DFT results

compound	symmetry	system	theory	remark	result
NH2/NH-terminated β-Si3N4(0001) (6.0 NH2 nm⁻², 6.0 NH nm⁻²)	-	band of the Si-N stretch of NH2 bonded to Hf and Si (mixed with the motion of the slab's own bonds; 4 modes per cell) at the reacting site after the step N-HfCl3* + NH3 → N-HfCl2(NH2)* + HCl (earlier: HfCl4 binds at N-H and loses Cl as HCl), A_cell = 1.5 nm²	rev-vdW-DF2	not checked against measurements; the product may have lower forms; less sure, as it couples to atoms that were held	infrared intensity I_⊥ (per cell, field perpendicular to the surface plane) 67 km/mol
hydrogenated silicon nitride glass (SiN:H, H atomic fraction 20%) represented by Si44N62H26	-	one He atom, bottleneck in one glass cell, ring composition 9 Si + 9 N, center-to-nearest-atom distance 1.5 Å in the unperturbed host, shortest contact r(He···H) = 1.73 Å	r2SCAN+rVV10	not checked against measurements; the glass is a bond-switching model	energy barrier for permeation from the gas phase to the highest saddle point on the most favourable path through the glass 0.46 eV; bottleneck energy of the easiest diffusion path through the glass, relative to the most stable site 0.44 eV; permeation-barrier zero-point correction ΔE_ZPE 0.06 eV
rutile-type TiO2 with 2 Si substituted for Ti per 8 formula units	-	one quasirandom arrangement, vanishing stress tensor, sp. gr. Cm, ideal rutile crystal axes labeled so that a ≤ b	r2SCAN+rVV10	this method missed its lab check; the cell is polar, so this may be a frozen ferroelectric's response; undoped rutile TiO2 comes out much too soft	soft-mode frequency along the a axis 50 cm-1; b-axis soft-mode frequency 50 cm-1; soft-mode frequency along the c axis 202 cm-1; ratio of the soft-mode dielectric strength to the ionic permittivity along a 0.26; fraction of the b-axis ionic permittivity due to the soft mode 0.26; relative weight of the soft mode in the phonon part of the permittivity (E ∥ c) 0.11
wurtzite zinc(II) oxide	P63mc, #186	interstitial nitrogen atom, charge 0, Cs symmetry, local vibrational mode: the 3rd highest of 3, in a phonon gap	RPBE at r2SCAN's lattice	its lab check passed, but had no case like this	wave number within the harmonic approximation 330 cm-1
gas-phase reaction AlHCl2 → AlCl + HCl	-	-	ωB97M-V//PBE0-D3(BJ)	this method missed its lab check	ΔH_298K of reaction 204.3 kJ mol⁻¹
amorphous InGaZnO4 with 6.9 OH per nm²	-	reaction O-H* + O-Sn(NMe2)3* → (O)2Sn(NMe2)2* + HNMe2 (later ligand exchange; following O-H* + Sn(NMe2)4 → O-Sn(NMe2)3* + HNMe2; the grafted Sn is bonded to two O of the surface), 1.16 nm² cell	r2SCAN+rVV10	not checked against measurements; one patch of a glass that a learned potential made; other bonds change too	overall reaction energy, products separated 2.60 eV; energy change of reaction up to the adsorbed products 0.78 eV; energy of desorption of the gaseous product 1.82 eV
the reaction MoF5* + H* → MoF4* + HF* on Si-terminated Mo3Si(110)	-	-	optB88-vdW//rev-vdW-DF2	the same calculation in rev-vdW-DF2 missed its lab check; a lower path, on which other bonds change too, may exist	activation energy relative to the separately adsorbed reactants 1.24 eV
annealed fcc Rh(110) surface with 16.3 randomly deposited O atoms per nm²	-	averaged over 2 independent structures, in-plane cell area 123 Å²	r2SCAN + Boltzmann transport	this method missed its lab check; a lower electronic state was found but not used	surface diffuseness 1 − p (0 = fully specular) 0.901; surface-scattering contribution to the resistivity–thickness product per surface, thick-film limit, averaged over current directions 5.38 μΩ cm nm; one surface's contribution to (ρ − ρ_0)d in a thick film with current along [1-10] 4.25 μΩ cm nm; one surface's contribution to (ρ − ρ_0)d in a thick film with current along [001] 6.50 μΩ cm nm